Calculated properties

According to PBEsol on rescaled r²SCAN geometries, the bound P–vacancy pair, with the vacancy on the Ni site, in nickel monosilicide (Pnma, orthorhombic) (remark: not checked against measurements) has a common logarithm of the vacancy content per matrix atom that puts half of the P in P–vacancy complexes at 100 °C of -27.5, a common logarithm of the vacancy content per matrix atom that puts half of the P in P–vacancy complexes at 400 °C of -15.5 and a common logarithm of the vacancy content per matrix atom that puts half of the P in P–vacancy complexes at 800 °C of -10.0. According to r²SCAN+rVV10 on rescaled r²SCAN geometries, P trapped at a vacancy in Ir (Fm-3m) (remark: not checked against measurements; the small cell strains the interstitial, raising its energy) has a common logarithm of the vacancy content per matrix atom that puts half of the P in P–vacancy complexes at 100 °C of -55.5, a common logarithm of the vacancy content per matrix atom that puts half of the P in P–vacancy complexes at 400 °C of -31.8 and a common logarithm of the vacancy content per matrix atom that puts half of the P in P–vacancy complexes at 800 °C of -20.8. According to r²SCAN+rVV10 on rescaled r²SCAN geometries, the bound P–vacancy pair, with the vacancy on the Ti site, in titanium disilicide (Fddd, orthorhombic) (remark: not checked against measurements; a lower, broken-up form of the interstitial isn't counted) has a common logarithm of the vacancy content per matrix atom that puts half of the P in P–vacancy complexes at 100 °C of -30.5, a common logarithm of the vacancy content per matrix atom that puts half of the P in P–vacancy complexes at 400 °C of -17.0 and a common logarithm of the vacancy content per matrix atom that puts half of the P in P–vacancy complexes at 800 °C of -10.7. At the r²SCAN+rVV10 on rescaled r²SCAN geometries level, the bound P–vacancy pair, with the vacancy on the Sc site, in scandium trialuminide (Pm-3m, cubic) (remark: not checked against measurements) shows a common logarithm of the vacancy content per matrix atom that puts half of the P in P–vacancy complexes at 100 °C of -19.5, a common logarithm of the vacancy content per matrix atom that puts half of the P in P–vacancy complexes at 400 °C of -11.1 and a common logarithm of the vacancy content per matrix atom that puts half of the P in P–vacancy complexes at 800 °C of -7.3. At the r²SCAN+rVV10 on rescaled r²SCAN geometries level, P trapped at a vacancy in Mo (Im-3m) (remark: not checked against measurements) shows a common logarithm of the vacancy content per matrix atom that puts half of the P in P–vacancy complexes at 100 °C of -98.1, a common logarithm of the vacancy content per matrix atom that puts half of the P in P–vacancy complexes at 400 °C of -54.7 and a common logarithm of the vacancy content per matrix atom that puts half of the P in P–vacancy complexes at 800 °C of -34.6. According to r²SCAN+rVV10 on rescaled r²SCAN geometries, the bound P–vacancy pair, with the vacancy on the Al site, in ruthenium monoaluminide (Pm-3m, cubic) (remark: not checked against measurements; the lone vacancy reconstructs, with one Ru atom moved from its own site to a site of Al) has a common logarithm of the vacancy content per matrix atom that puts half of the P in P–vacancy complexes at 100 °C of -95.2, a common logarithm of the vacancy content per matrix atom that puts half of the P in P–vacancy complexes at 400 °C of -52.7 and a common logarithm of the vacancy content per matrix atom that puts half of the P in P–vacancy complexes at 800 °C of -33.0. At the r²SCAN level, the bound P–vacancy pair, with the vacancy on the Ti site, in titanium monoaluminide (P4/mmm, tetragonal) (remark: not checked against measurements; run without spin, though r2SCAN would give the crystal moments) shows a common logarithm of the vacancy content per matrix atom that puts half of the P in P–vacancy complexes at 100 °C of -47.9, a common logarithm of the vacancy content per matrix atom that puts half of the P in P–vacancy complexes at 400 °C of -27.5 and a common logarithm of the vacancy content per matrix atom that puts half of the P in P–vacancy complexes at 800 °C of -18.1. According to PBEsol on rescaled r²SCAN geometries, P trapped at a vacancy in Cu (Fm-3m) (remark: not checked against measurements) has a common logarithm of the vacancy content per matrix atom that puts half of the P in P–vacancy complexes at 100 °C of -49.6, a common logarithm of the vacancy content per matrix atom that puts half of the P in P–vacancy complexes at 400 °C of -27.4 and a common logarithm of the vacancy content per matrix atom that puts half of the P in P–vacancy complexes at 800 °C of -17.1.